DFT results

formula, case, functional, remark, core-level Zr 3d5/2 binding-energy shift (relative to the substrate's own line) [eV]
"hydroxylated monoclinic ZrO2(001), with 7.5 bridging OH per nm²", "surface Zr atom (bonded to 6 O, and to N of the adsorbate; 1.0 Å below the adsorbate-free surface's top heavy atom) beside the adsorbed product of the step O-H* + Hf(NMe2)4 → O-Hf(NMe2)3* + HNMe2, coverage 0.93 per nm²", HSE06 ΔSCF on r2SCAN+rVV10 geometries, "its lab check passed, but had no case like this; the product may have lower forms; less sure for a transition metal in a compound", -0.13